Relaxed structures from a DFT study of interstitial N at the Si core of the basal 90° Shockley partial in SiC (P63mc)

They can include metastable forms and reference structures, such as a clean host or a free molecule. Learned potentials proposed many of the starting structures, and made any amorphous part.

The defect in the dipole's cell (C448NSi448, charge +2, net moment 1 μB), relaxed in r2SCAN:
897
Lattice="19.5527 -20.1928 -1.5565 17.7566 20.1928 1.5522 0 0 12.3107" pbc="T T T"
Si 8.971 -2.385 -0.185
C 8.886 -5.504 -0.065
C 17.59 -17.958 -0.019
Si 19.385 -17.336 -0.012
C 19.461 -15.446 -0.014
Si 15.96 -14.774 -0.019
Si 21.251 -14.823 -0.013
C 15.979 -12.892 -0.017
C 21.286 -12.922 -0.013
Si 14.215 -12.26 -0.019
Si 19.516 -12.286 -0.013
Si 24.854 -12.314 -0.018
C 14.206 -10.393 -0.017
C 19.519 -10.396 -0.011
C 24.863 -10.401 -0.011
Si 12.43 -9.784 -0.022
Si 17.742 -9.762 -0.012
Si 23.081 -9.763 -0.009
Si 28.431 -9.763 -0.012
C 12.409 -7.913 -0.023
C 17.716 -7.872 -0.009
C 23.069 -7.851 -0.003
C 28.435 -7.825 -0.004
Si 8.88 -7.351 -0.04
Si 14.168 -7.278 -0.014
Si 19.483 -7.244 -0.005
Si 24.848 -7.212 -0.001
Si 30.223 -7.196 -0.006
C 14.126 -5.403 -0.007
C 19.429 -5.354 0.002
C 24.816 -5.298 0.006
C 30.238 -5.252 -0.002
Si 10.64 -4.885 -0.02
Si 5.406 -4.813 -0.023
Si 15.869 -4.747 -0.001
Si 21.191 -4.716 0.005
Si 32.065 -4.675 -0.004
Si 26.596 -4.634 0.015
C 10.65 -3.055 -0.007
C 5.487 -2.927 -0.02
C 15.771 -2.856 0.011
C 21.079 -2.821 0.011
C 26.527 -2.696 0.037
C 32.128 -2.746 -0.006
Si 13.985 -2.252 0.009
Si 3.788 -2.239 0.009
Si 19.259 -2.204 0.012
Si 24.646 -2.149 0.027
Si 30.346 -2.098 0.001
C 13.787 -0.365 0.035
C 19.059 -0.318 0.021
C 36.008 -0.298 -0.01
Si 17.242 0.311 0.025
Si 22.567 0.347 0.037
C 4.053 -0.347 0.069
C 24.41 -0.268 0.054
Si 5.934 0.242 0.122
Si 11.991 0.23 0.075
C 28.293 -0.001 1.024
Si 9.406 0.205 1.203
C 8.069 -3.028 1.362
C 8.971 2.096 1.415
C 20.237 -17.979 1.53
C 22.124 -15.467 1.528
C 16.813 -15.426 1.519
Si 23.925 -14.853 1.522
Si 18.594 -14.803 1.524
C 13.331 -12.875 1.517
C 18.626 -12.91 1.525
C 23.955 -12.942 1.523
Si 16.863 -12.274 1.524
Si 22.18 -12.299 1.526
C 11.55 -10.408 1.517
C 16.86 -10.394 1.526
C 22.188 -10.399 1.529
C 27.538 -10.409 1.525
Si 9.772 -9.805 1.512
Si 15.085 -9.769 1.523
Si 20.406 -9.765 1.53
Si 25.757 -9.762 1.529
C 9.762 -7.942 1.505
C 15.06 -7.89 1.525
C 20.384 -7.866 1.534
C 25.754 -7.836 1.537
Si 11.526 -7.321 1.522
Si 16.82 -7.254 1.531
Si 22.158 -7.237 1.537
Si 27.537 -7.192 1.538
C 6.253 -5.458 1.513
C 11.505 -5.462 1.528
C 16.767 -5.371 1.537
C 22.108 -5.34 1.544
Si 8.026 -4.877 1.455
Si 13.237 -4.784 1.532
Si 18.52 -4.729 1.542
Si 23.878 -4.697 1.548
Si 29.337 -4.619 1.544
C 2.884 -2.872 1.54
C 13.165 -2.894 1.546
C 29.346 -2.646 1.549
Si 6.37 -2.359 1.525
Si 11.393 -2.309 1.528
Si 33.113 -2.165 1.536
C 1.343 -0.316 1.549
C 33.378 -0.271 1.512
Si 35.187 0.346 1.53
Si 30.006 0.503 1.466
C 3.357 2.193 1.549
C 25.018 2.259 1.545
C 30.133 2.355 1.498
Si 5.187 2.795 1.544
Si 10.756 2.758 1.518
Si 21.485 2.857 1.549
Si 26.732 2.917 1.521
Si 31.902 2.942 1.525
C 5.252 4.696 1.536
C 10.691 4.662 1.533
C 16.072 4.713 1.546
C 21.408 4.739 1.543
C 26.697 4.794 1.524
C 31.943 4.809 1.526
Si 7.06 5.306 1.51
Si 12.472 5.317 1.542
Si 17.841 5.355 1.545
Si 23.158 5.388 1.539
Si 28.438 5.467 1.525
C 7.079 7.229 1.529
C 12.445 7.23 1.543
C 17.8 7.25 1.543
C 23.126 7.268 1.535
C 28.43 7.324 1.528
Si 10.656 7.855 1.54
Si 16.013 7.872 1.544
Si 21.346 7.882 1.539
Si 26.655 7.917 1.529
C 10.656 9.778 1.545
C 16.005 9.769 1.545
C 21.331 9.759 1.538
C 26.644 9.774 1.527
Si 14.228 10.407 1.546
Si 19.559 10.394 1.542
Si 24.867 10.382 1.532
C 24.864 12.248 1.53
C 14.246 12.319 1.549
C 19.57 12.285 1.543
Si 16.038 12.932 1.547
Si 21.346 12.897 1.54
C 16.088 14.83 1.55
C 21.386 14.779 1.541
Si 17.888 15.45 1.549
C 27.528 -5.257 1.551
C 18.409 -2.835 1.55
C 23.771 -2.798 1.557
Si 16.606 -2.217 1.552
Si 21.933 -2.191 1.553
Si 27.421 -2.124 1.62
C 11.155 -0.419 1.596
C 16.397 -0.331 1.571
C 21.719 -0.307 1.555
Si 3.155 0.302 1.566
Si 14.571 0.286 1.591
Si 19.907 0.323 1.554
Si 25.268 0.384 1.596
C 14.387 2.179 1.556
C 19.742 2.215 1.55
Si 16.158 2.822 1.553
C 17.996 17.348 1.554
Si 16.252 17.998 1.552
C 6.743 -0.524 1.758
C 27.148 -0.248 1.903
C 8.275 -0.527 2.471
Si 8.805 -2.357 2.906
Si 8.88 -7.339 3.04
C 8.875 -5.48 3.018
Si 10.614 -4.829 3.049
C 30.786 -0.222 2.969
Si 32.564 0.382 3.044
Si 7.946 2.718 2.973
C 7.958 4.642 3.028
C 17.579 -17.961 3.058
Si 19.376 -17.338 3.065
C 19.456 -15.447 3.063
Si 15.956 -14.777 3.059
Si 21.247 -14.823 3.065
C 15.978 -12.896 3.061
C 21.283 -12.923 3.065
Si 14.213 -12.269 3.059
Si 19.514 -12.287 3.065
Si 24.856 -12.317 3.06
C 14.207 -10.401 3.061
C 19.518 -10.397 3.068
C 24.864 -10.404 3.067
Si 12.432 -9.79 3.056
Si 17.741 -9.765 3.066
Si 23.079 -9.767 3.07
Si 28.431 -9.764 3.066
C 12.415 -7.924 3.055
C 17.715 -7.874 3.07
C 23.064 -7.859 3.075
C 28.435 -7.829 3.075
Si 14.17 -7.28 3.062
Si 19.483 -7.245 3.074
Si 24.842 -7.222 3.079
Si 30.223 -7.198 3.075
C 14.129 -5.404 3.066
C 19.428 -5.355 3.08
C 24.803 -5.317 3.088
C 30.24 -5.261 3.08
Si 5.406 -4.819 3.063
Si 15.868 -4.745 3.076
Si 21.189 -4.717 3.085
Si 26.584 -4.672 3.103
Si 32.071 -4.684 3.075
C 5.492 -2.941 3.072
C 10.572 -2.935 3.058
C 15.767 -2.852 3.087
C 21.078 -2.822 3.093
C 26.494 -2.774 3.133
C 32.146 -2.779 3.073
Si 3.782 -2.249 3.08
Si 13.976 -2.246 3.091
Si 19.259 -2.204 3.09
Si 24.631 -2.165 3.102
Si 30.368 -2.09 3.07
C 3.97 -0.351 3.11
C 13.7 -0.364 3.146
C 19.064 -0.318 3.091
C 24.372 -0.281 3.091
C 36.006 -0.3 3.077
Si 5.767 0.24 3.146
Si 0.512 0.323 3.094
Si 17.254 0.311 3.097
Si 22.552 0.341 3.085
C 6.071 2.13 3.067
C 11.666 2.122 3.089
C 17.079 2.204 3.089
C 22.383 2.231 3.083
C 32.717 2.268 3.06
C 27.564 2.361 3.112
Si 2.495 2.831 3.091
Si 13.456 2.784 3.094
Si 18.833 2.841 3.085
Si 24.113 2.887 3.078
Si 34.5 2.882 3.07
Si 29.298 3.006 3.062
C 13.38 4.684 3.084
C 18.748 4.727 3.082
C 24.054 4.764 3.073
C 29.314 4.851 3.058
Si 9.762 5.279 3.067
Si 15.159 5.337 3.085
Si 20.506 5.369 3.078
Si 25.8 5.422 3.061
Si 31.083 5.45 3.066
C 9.76 7.21 3.077
C 15.123 7.242 3.083
C 20.467 7.257 3.077
C 25.779 7.291 3.064
Si 7.979 7.86 3.071
Si 13.334 7.863 3.084
Si 18.685 7.877 3.08
Si 24 7.895 3.07
Si 29.315 7.926 3.068
C 13.33 9.774 3.085
C 18.672 9.764 3.08
C 23.986 9.761 3.071
Si 11.551 10.423 3.084
Si 16.898 10.4 3.083
Si 22.212 10.386 3.076
C 16.915 12.3 3.085
C 22.216 12.266 3.077
C 11.561 12.356 3.089
Si 18.698 12.917 3.083
Si 23.988 12.867 3.069
Si 13.361 12.959 3.086
C 18.748 14.808 3.086
C 13.398 14.869 3.087
Si 20.536 15.426 3.083
Si 15.217 15.471 3.088
C 15.316 17.372 3.088
Si 18.909 17.98 3.093
Si 11.82 0.221 3.191
Si 27.751 0.541 3.506
Si 8.34 0.213 4.294
Si 29.938 0.525 4.447
C 8.055 -3.007 4.496
C 8.799 2.081 4.504
C 20.232 -17.979 4.603
C 22.122 -15.466 4.602
C 16.808 -15.432 4.598
Si 23.924 -14.852 4.597
Si 18.591 -14.806 4.602
C 13.325 -12.888 4.596
C 18.624 -12.913 4.603
C 23.954 -12.941 4.598
Si 16.86 -12.277 4.602
Si 22.18 -12.3 4.603
C 11.55 -10.409 4.593
C 16.859 -10.396 4.604
C 22.188 -10.4 4.608
C 27.538 -10.412 4.602
Si 9.772 -9.806 4.586
Si 15.084 -9.77 4.6
Si 20.406 -9.765 4.607
Si 25.757 -9.765 4.608
C 9.763 -7.945 4.577
C 15.059 -7.889 4.603
C 20.385 -7.865 4.612
C 25.754 -7.841 4.616
Si 11.525 -7.319 4.585
Si 16.819 -7.254 4.608
Si 22.159 -7.235 4.615
Si 27.538 -7.2 4.621
C 6.254 -5.464 4.595
C 11.504 -5.456 4.581
C 16.766 -5.37 4.614
C 22.11 -5.337 4.624
C 27.525 -5.269 4.635
Si 8.018 -4.868 4.554
Si 13.244 -4.795 4.605
Si 18.518 -4.728 4.619
Si 23.882 -4.693 4.632
Si 29.322 -4.612 4.616
C 2.885 -2.866 4.62
C 13.179 -2.916 4.618
C 18.407 -2.835 4.626
C 29.311 -2.621 4.612
Si 11.412 -2.362 4.629
Si 6.374 -2.3 4.608
Si 16.606 -2.217 4.626
Si 21.932 -2.186 4.636
Si 33.114 -2.17 4.605
C 1.355 -0.317 4.642
C 16.409 -0.331 4.633
C 21.712 -0.301 4.627
C 33.349 -0.275 4.593
Si 14.596 0.288 4.646
Si 19.897 0.325 4.628
Si 35.16 0.344 4.61
C 3.37 2.187 4.633
C 14.403 2.182 4.628
C 19.733 2.216 4.624
C 24.968 2.274 4.635
C 30.135 2.37 4.59
Si 10.687 2.685 4.602
Si 5.207 2.78 4.628
Si 16.165 2.826 4.626
Si 21.474 2.86 4.616
Si 31.896 2.938 4.601
Si 26.67 2.983 4.62
C 10.658 4.621 4.613
C 5.259 4.686 4.616
C 16.077 4.715 4.623
C 21.404 4.743 4.615
C 26.671 4.831 4.615
C 31.941 4.806 4.604
Si 7.067 5.292 4.589
Si 12.455 5.297 4.62
Si 17.844 5.356 4.621
Si 23.15 5.404 4.603
Si 28.434 5.452 4.605
C 7.082 7.221 4.606
C 12.437 7.219 4.62
C 17.802 7.251 4.62
C 23.122 7.278 4.606
C 28.431 7.314 4.608
Si 10.654 7.854 4.617
Si 16.015 7.872 4.621
Si 21.343 7.886 4.614
Si 26.654 7.914 4.602
C 10.656 9.777 4.621
C 16.006 9.769 4.621
C 21.329 9.762 4.615
C 26.644 9.771 4.602
Si 14.228 10.408 4.622
Si 19.557 10.395 4.619
Si 24.868 10.383 4.608
C 14.245 12.32 4.623
C 19.569 12.285 4.621
C 24.865 12.252 4.607
Si 16.038 12.932 4.623
Si 21.345 12.896 4.617
C 16.088 14.83 4.625
C 21.384 14.777 4.62
Si 17.888 15.451 4.625
C 17.997 17.35 4.631
Si 16.251 17.997 4.63
C 23.78 -2.787 4.652
Si 27.35 -2.104 4.678
C 6.593 -0.404 4.688
Si 3.181 0.297 4.667
Si 25.078 0.382 4.66
C 11.025 -0.532 4.84
C 26.82 -0.259 4.863
C 9.483 -0.554 5.515
Si 8.972 -2.385 5.971
C 17.581 -17.962 6.132
Si 19.378 -17.34 6.14
C 19.458 -15.449 6.14
Si 15.948 -14.787 6.135
Si 21.249 -14.825 6.142
C 15.972 -12.902 6.139
C 21.285 -12.924 6.143
Si 14.209 -12.27 6.135
Si 19.515 -12.287 6.142
Si 24.854 -12.316 6.138
C 14.204 -10.4 6.137
C 19.519 -10.397 6.145
C 24.863 -10.404 6.145
Si 12.429 -9.784 6.132
Si 17.742 -9.763 6.142
Si 23.08 -9.765 6.147
Si 28.432 -9.77 6.143
C 12.409 -7.914 6.132
C 17.715 -7.873 6.146
Si 8.88 -7.352 6.115
Si 14.168 -7.278 6.141
Si 30.228 -7.21 6.142
C 8.886 -5.504 6.09
C 14.126 -5.403 6.148
C 30.251 -5.286 6.138
Si 10.641 -4.885 6.136
Si 5.405 -4.813 6.132
Si 32.074 -4.69 6.144
C 10.65 -3.055 6.148
C 5.486 -2.927 6.136
C 32.152 -2.782 6.136
Si 30.371 -2.113 6.127
C 30.653 -0.219 6.063
Si 32.498 0.379 6.109
C 11.693 2.123 6.145
C 32.703 2.26 6.137
Si 7.957 2.722 6.092
Si 24.057 2.943 6.144
Si 34.491 2.875 6.147
Si 29.281 2.955 6.144
C 7.961 4.645 6.127
C 24.033 4.804 6.143
C 29.297 4.817 6.146
Si 9.763 5.282 6.147
Si 31.071 5.432 6.144
Si 25.779 5.46 6.14
C 25.772 7.316 6.143
Si 7.979 7.859 6.148
Si 23.993 7.904 6.147
Si 29.314 7.926 6.145
C 23.982 9.767 6.148
Si 23.988 12.865 6.148
C 23.068 -7.854 6.153
C 28.439 -7.841 6.152
Si 19.482 -7.244 6.151
Si 24.848 -7.217 6.156
C 19.426 -5.354 6.158
C 24.817 -5.305 6.168
Si 15.869 -4.746 6.154
Si 21.187 -4.715 6.162
Si 26.603 -4.656 6.189
C 15.771 -2.855 6.165
C 21.069 -2.819 6.169
C 26.547 -2.724 6.244
Si 13.986 -2.252 6.164
Si 3.787 -2.239 6.165
Si 19.252 -2.201 6.167
Si 24.637 -2.142 6.207
C 13.788 -0.364 6.19
C 4.053 -0.347 6.226
C 19.051 -0.315 6.17
C 24.285 -0.258 6.205
C 35.992 -0.301 6.15
Si 11.992 0.23 6.23
Si 0.495 0.324 6.167
Si 17.238 0.312 6.177
Si 22.495 0.353 6.182
C 6.102 2.139 6.184
C 17.074 2.204 6.169
C 22.351 2.243 6.162
C 27.509 2.36 6.18
Si 2.49 2.833 6.165
Si 13.469 2.796 6.158
Si 18.829 2.841 6.164
C 13.386 4.69 6.159
C 18.747 4.728 6.16
Si 15.164 5.34 6.16
Si 20.505 5.371 6.156
C 9.761 7.212 6.154
C 15.126 7.243 6.16
C 20.468 7.259 6.155
Si 13.336 7.862 6.158
Si 18.685 7.878 6.158
C 13.332 9.771 6.159
C 18.672 9.765 6.159
Si 11.553 10.417 6.159
Si 16.897 10.4 6.161
Si 22.209 10.389 6.154
C 11.566 12.343 6.162
C 16.914 12.301 6.162
C 22.214 12.268 6.155
Si 18.697 12.918 6.161
Si 13.363 12.953 6.163
C 18.747 14.81 6.163
C 13.404 14.858 6.164
Si 20.536 15.429 6.162
Si 15.217 15.469 6.164
C 15.319 17.37 6.165
Si 18.909 17.98 6.174
Si 5.934 0.242 6.278
Si 27.264 0.554 6.42
Si 9.406 0.205 7.359
C 8.069 -3.028 7.518
Si 8.026 -4.877 7.61
C 8.971 2.096 7.57
C 20.235 -17.979 7.683
C 22.123 -15.467 7.682
C 16.813 -15.427 7.673
Si 23.925 -14.854 7.677
Si 18.594 -14.804 7.676
C 13.326 -12.882 7.673
C 18.626 -12.91 7.679
C 23.955 -12.942 7.678
Si 16.862 -12.274 7.676
Si 22.181 -12.299 7.681
C 11.55 -10.405 7.671
C 16.86 -10.394 7.678
C 22.189 -10.399 7.685
C 27.539 -10.412 7.682
Si 9.771 -9.803 7.669
Si 15.085 -9.77 7.676
Si 20.406 -9.764 7.684
Si 25.758 -9.765 7.685
C 9.762 -7.942 7.661
C 15.06 -7.89 7.678
C 20.385 -7.865 7.689
C 25.757 -7.84 7.693
Si 11.526 -7.321 7.677
Si 16.82 -7.254 7.685
Si 22.159 -7.234 7.692
Si 27.544 -7.205 7.693
C 6.253 -5.457 7.668
C 11.505 -5.462 7.684
C 16.767 -5.37 7.693
C 22.108 -5.337 7.7
C 27.551 -5.283 7.703
Si 13.237 -4.784 7.687
Si 18.518 -4.727 7.698
Si 23.877 -4.693 7.704
Si 29.377 -4.669 7.693
C 2.881 -2.871 7.696
C 13.165 -2.894 7.702
C 18.407 -2.833 7.707
C 23.758 -2.794 7.715
C 29.45 -2.765 7.694
Si 6.37 -2.359 7.681
Si 11.393 -2.309 7.684
Si 16.605 -2.215 7.708
Si 21.918 -2.182 7.71
Si 27.651 -2.151 7.712
Si 33.103 -2.171 7.681
C 1.339 -0.317 7.703
C 16.398 -0.329 7.728
C 21.676 -0.298 7.715
C 28.225 -0.286 7.71
C 33.318 -0.274 7.666
Si 3.153 0.302 7.721
Si 14.572 0.287 7.747
Si 19.882 0.327 7.712
Si 35.149 0.343 7.681
Si 29.947 0.405 7.666
Si 25.033 0.563 7.712
C 3.356 2.193 7.704
C 14.388 2.18 7.711
C 19.727 2.219 7.706
C 30.097 2.283 7.676
C 24.904 2.407 7.7
Si 5.187 2.795 7.699
Si 10.756 2.758 7.673
Si 16.159 2.823 7.708
Si 21.464 2.867 7.703
Si 31.875 2.906 7.676
Si 26.642 3.05 7.687
C 5.252 4.696 7.691
C 10.692 4.662 7.689
C 16.074 4.713 7.702
C 21.401 4.748 7.698
C 31.925 4.783 7.684
C 26.664 4.875 7.685
Si 7.06 5.305 7.665
Si 12.473 5.317 7.698
Si 17.843 5.355 7.701
Si 23.144 5.409 7.693
Si 28.433 5.466 7.68
C 7.079 7.228 7.684
C 12.447 7.229 7.698
C 17.802 7.25 7.698
C 23.121 7.283 7.69
C 28.431 7.323 7.684
Si 10.657 7.853 7.695
Si 16.015 7.871 7.699
Si 21.341 7.887 7.694
Si 26.653 7.924 7.682
C 10.659 9.775 7.699
C 16.006 9.768 7.7
C 21.328 9.764 7.694
C 26.644 9.779 7.681
Si 14.228 10.405 7.701
Si 19.556 10.396 7.697
Si 24.865 10.383 7.687
C 24.863 12.249 7.686
C 14.244 12.317 7.703
C 19.568 12.287 7.699
Si 16.036 12.932 7.702
Si 21.344 12.898 7.695
C 16.086 14.83 7.704
C 21.385 14.78 7.697
Si 17.886 15.451 7.704
C 17.993 17.349 7.709
Si 16.246 17.996 7.706
C 11.156 -0.419 7.751
C 6.744 -0.524 7.913
C 8.276 -0.527 8.627
Si 27.255 0.555 8.983
Si 8.805 -2.357 9.061
Si 7.946 2.718 9.128
C 17.584 -17.958 9.211
Si 19.381 -17.336 9.218
C 19.459 -15.446 9.217
Si 15.968 -14.764 9.211
Si 21.249 -14.822 9.219
C 15.983 -12.887 9.216
C 21.284 -12.921 9.22
Si 14.216 -12.264 9.211
Si 19.515 -12.286 9.219
Si 24.856 -12.317 9.216
C 14.207 -10.397 9.213
C 19.519 -10.396 9.222
C 24.865 -10.403 9.223
Si 12.432 -9.788 9.211
Si 17.741 -9.763 9.22
Si 23.082 -9.763 9.224
Si 28.432 -9.766 9.223
C 12.415 -7.923 9.21
C 17.715 -7.872 9.224
C 23.07 -7.852 9.23
C 28.438 -7.834 9.234
Si 8.88 -7.338 9.196
Si 14.17 -7.279 9.216
Si 19.483 -7.244 9.228
Si 24.85 -7.213 9.231
Si 30.228 -7.207 9.238
C 8.875 -5.479 9.173
C 14.129 -5.404 9.221
C 19.428 -5.354 9.236
C 24.82 -5.299 9.236
Si 5.406 -4.819 9.218
Si 10.614 -4.829 9.204
Si 15.868 -4.744 9.232
Si 21.189 -4.714 9.24
Si 32.077 -4.689 9.232
Si 26.606 -4.645 9.221
C 5.492 -2.941 9.227
C 10.572 -2.935 9.213
C 15.767 -2.852 9.243
C 32.158 -2.781 9.236
C 26.556 -2.711 9.198
Si 3.782 -2.249 9.234
Si 13.976 -2.246 9.247
Si 19.256 -2.201 9.248
Si 24.644 -2.136 9.222
Si 30.387 -2.107 9.238
C 24.305 -0.251 9.239
C 35.994 -0.299 9.224
C 30.72 -0.216 9.247
Si 0.507 0.323 9.244
Si 22.505 0.355 9.245
Si 32.536 0.386 9.217
C 6.071 2.13 9.222
C 11.666 2.122 9.245
C 17.078 2.205 9.248
C 22.352 2.244 9.246
C 32.722 2.267 9.213
C 27.514 2.367 9.198
Si 2.494 2.83 9.245
Si 13.457 2.784 9.25
Si 18.831 2.842 9.247
Si 34.503 2.88 9.219
Si 29.29 2.971 9.202
C 7.958 4.642 9.183
C 13.381 4.683 9.239
C 18.749 4.728 9.241
C 24.033 4.807 9.244
C 29.3 4.828 9.216
Si 9.762 5.279 9.223
Si 15.161 5.336 9.241
Si 20.506 5.372 9.24
Si 31.076 5.44 9.221
Si 25.775 5.47 9.226
C 9.761 7.21 9.233
C 15.125 7.241 9.239
C 20.468 7.259 9.236
C 25.77 7.323 9.223
Si 7.979 7.858 9.227
Si 13.335 7.862 9.239
Si 18.685 7.878 9.237
Si 23.991 7.907 9.231
Si 29.314 7.931 9.222
C 13.331 9.773 9.241
C 18.672 9.765 9.236
C 23.981 9.769 9.228
Si 11.552 10.419 9.24
Si 16.897 10.401 9.239
Si 22.209 10.391 9.232
C 11.563 12.35 9.245
C 16.913 12.301 9.241
C 22.214 12.269 9.233
Si 18.697 12.918 9.239
Si 23.987 12.868 9.225
Si 13.361 12.954 9.243
C 18.746 14.809 9.241
C 13.4 14.861 9.245
Si 20.535 15.427 9.238
Si 15.214 15.47 9.243
C 15.312 17.373 9.245
Si 18.906 17.979 9.248
C 30.252 -5.279 9.25
C 21.074 -2.818 9.251
C 3.97 -0.351 9.263
C 13.701 -0.364 9.302
C 19.061 -0.315 9.258
Si 5.767 0.24 9.301
Si 11.821 0.221 9.347
Si 17.252 0.312 9.259
Si 24.057 2.945 9.254
Si 8.34 0.213 10.449
C 26.846 -0.245 10.585
C 11.55 -10.406 10.749
Si 9.772 -9.804 10.744
C 9.763 -7.944 10.734
Si 11.525 -7.319 10.741
C 11.504 -5.456 10.737
Si 8.017 -4.867 10.709
C 8.055 -3.007 10.651
C 8.799 2.082 10.659
C 30.193 2.416 10.746
Si 26.663 3.014 10.739
Si 31.935 2.971 10.745
C 26.668 4.854 10.748
Si 7.067 5.292 10.745
C 20.235 -17.976 10.758
Si 16.755 -17.307 10.752
C 22.123 -15.465 10.757
C 16.816 -15.424 10.753
Si 23.924 -14.851 10.752
Si 18.598 -14.802 10.757
C 13.334 -12.868 10.751
C 18.627 -12.909 10.758
C 23.955 -12.94 10.754
Si 16.865 -12.27 10.756
Si 22.181 -12.298 10.758
C 16.86 -10.392 10.759
C 22.189 -10.398 10.762
C 27.538 -10.41 10.759
Si 15.085 -9.767 10.755
Si 20.407 -9.763 10.762
Si 25.758 -9.761 10.762
C 15.059 -7.887 10.757
C 20.387 -7.863 10.767
C 25.756 -7.833 10.77
Si 16.819 -7.254 10.763
Si 22.162 -7.232 10.769
Si 27.539 -7.187 10.769
C 6.254 -5.463 10.75
C 16.766 -5.37 10.77
C 22.116 -5.333 10.776
C 27.527 -5.242 10.776
Si 13.244 -4.795 10.761
Si 18.518 -4.728 10.775
Si 23.888 -4.684 10.776
Si 29.327 -4.604 10.774
C 2.885 -2.866 10.775
C 13.179 -2.916 10.774
C 18.407 -2.835 10.784
C 23.795 -2.777 10.78
C 29.324 -2.581 10.775
Si 11.412 -2.362 10.784
Si 6.374 -2.3 10.763
Si 16.606 -2.217 10.783
Si 21.94 -2.183 10.786
Si 33.116 -2.166 10.762
Si 27.363 -2.077 10.767
C 6.593 -0.404 10.843
C 1.356 -0.317 10.792
C 16.408 -0.331 10.792
C 21.727 -0.298 10.804
C 33.355 -0.271 10.754
Si 3.182 0.297 10.82
Si 14.596 0.288 10.804
Si 19.904 0.326 10.798
Si 35.174 0.348 10.763
Si 25.102 0.396 10.789
Si 30.039 0.581 10.777
C 3.37 2.188 10.788
C 14.403 2.182 10.785
C 19.735 2.217 10.789
C 24.971 2.285 10.766
Si 10.687 2.685 10.757
Si 5.207 2.781 10.783
Si 16.165 2.826 10.785
Si 21.475 2.861 10.791
C 10.658 4.621 10.768
C 5.259 4.686 10.771
C 16.077 4.715 10.78
C 21.404 4.743 10.782
C 31.958 4.828 10.76
Si 12.455 5.297 10.775
Si 17.844 5.357 10.779
Si 23.15 5.405 10.784
Si 28.433 5.468 10.753
C 7.082 7.221 10.762
C 12.438 7.219 10.776
C 17.802 7.252 10.776
C 23.122 7.28 10.775
C 28.43 7.326 10.758
Si 10.655 7.854 10.773
Si 16.015 7.872 10.777
Si 21.343 7.886 10.775
Si 26.653 7.92 10.764
C 10.658 9.777 10.778
C 16.006 9.769 10.777
C 21.328 9.763 10.772
C 26.643 9.775 10.761
Si 14.228 10.408 10.779
Si 19.557 10.395 10.775
Si 24.867 10.385 10.766
C 14.244 12.321 10.783
C 19.568 12.286 10.776
C 24.865 12.254 10.763
Si 16.037 12.933 10.78
Si 21.344 12.897 10.773
C 16.085 14.831 10.782
C 21.384 14.778 10.775
Si 17.887 15.452 10.782
C 17.993 17.352 10.788
Si 16.245 17.997 10.784
C 11.025 -0.533 10.995
C 9.482 -0.554 11.67
Si 27.96 0.65 11.698
C 27.579 2.398 12.217
Si 7.957 2.722 12.247
N 30.836 -0.167 12.284
Si 0.505 0.326 12.319
Si 32.61 0.398 12.293
C 6.102 2.139 12.339
C 11.693 2.123 12.301
C 17.076 2.203 12.327
C 22.385 2.233 12.326
C 32.723 2.272 12.295
Si 2.493 2.834 12.32
Si 13.468 2.796 12.314
Si 18.831 2.84 12.326
Si 24.113 2.888 12.324
Si 29.317 3.042 12.273
C 7.961 4.645 12.283
C 13.386 4.69 12.315
C 18.747 4.727 12.319
C 24.055 4.766 12.315
C 29.32 4.875 12.293
Si 9.762 5.282 12.302
Si 15.163 5.34 12.316
Si 20.505 5.369 12.318
Si 25.797 5.431 12.309
Si 31.091 5.462 12.298
C 9.761 7.212 12.31
C 15.125 7.243 12.315
C 20.467 7.257 12.313
C 25.778 7.297 12.305
Si 7.979 7.86 12.305
Si 13.335 7.862 12.314
Si 18.684 7.877 12.315
Si 23.999 7.898 12.309
Si 29.316 7.929 12.301
C 13.332 9.772 12.316
C 18.672 9.765 12.315
C 23.986 9.763 12.306
Si 11.553 10.418 12.319
Si 16.898 10.4 12.316
Si 22.212 10.387 12.31
C 11.566 12.346 12.328
C 16.914 12.301 12.318
C 22.215 12.266 12.31
Si 18.698 12.918 12.316
Si 23.989 12.865 12.304
Si 13.363 12.957 12.324
C 18.748 14.81 12.319
C 13.402 14.867 12.33
Si 20.536 15.429 12.317
Si 15.218 15.47 12.324
C 15.317 17.373 12.328
Si 18.91 17.98 12.328
